aluminum phosphide (AlP) (F-43m), F_i at the P-terminated core of the 30° Shockley partial, Burgers vector 1/6⟨112⟩, line along ⟨110⟩, glide plane (111), core structure: glide set, with its core atoms paired along the line, one defect per 15.5 Å of line
functional: r2SCAN
shortest interatomic distance from F in the bulk crystal (charge state -1): 2.00 Å
Lowdin charge of F, bulk defect in charge state -1: -0.49 e